Simulation summary

[DFT (PBEsol)] BaAuFeF6 (space group C2, no. 5) (remark: doubtful: two programs disagree under PBEsol): largest spin moment on one atom = 4.101 μB
[r2SCAN+D3(BJ)] Mg2VBr6 (space group C2/m, no. 12): largest spin moment on one atom = 2.663 μB
[r2SCAN+rVV10] Cu2NiSiO5 (space group C2/m, no. 12): largest spin moment on one atom = 1.699 μB
[HSE12s] Ir2NiO6(001) (space group P42/mnm, no. 136), 18.5 Å thick film: largest spin moment on one atom = 1.755 μB
[TASK] NaCrSe2 (space group R3m): largest spin moment on one atom = 3.492 μB [measured: NaCrSe2 (R-3m): ordered moment 2.36 μB (for Cr, powder neutron diffraction)]
[r2SCAN meta-GGA] FeCoNi3 (space group P3m1, no. 156), Ru-for-Co substitution (next to 6 Co, 3 Fe and 3 Ni), Ru doping level: 12.5%: largest spin moment on one atom = 2.780 μB
[DFT (PBEsol)] monoclinic indium vanadate (space group C2/m, no. 12), Ir-for-vanadium substitution (site 1 of 2), 1 of 4 replaced (remark: doubtful: the result may have an error that comes from the set-up or the analysis): largest spin moment on one atom = 0.747 μB
[PBEsol+U] double perovskite Sr2GdNbO6, Y-for-Sr substitution, Y doping level: 25%: largest spin moment on one atom = 6.880 μB
[SOGGA] MgSc2MnO6 (space group R-3, no. 148): largest spin moment on one atom = 2.700 μB
[DFT-LDA] rocksalt barium oxide (space group Fm-3m, no. 225), Zr-for-Ba substitution, 1 of 16 replaced: largest spin moment on one atom = 0.001 μB
[HSE06 hybrid DFT] BaMo2F8 (space group Immm, no. 71) (remark: not the ground state): largest spin moment on one atom = 1.936 μB
[TM] HfCrRuAl (space group F-43m): largest spin moment on one atom = 2.879 μB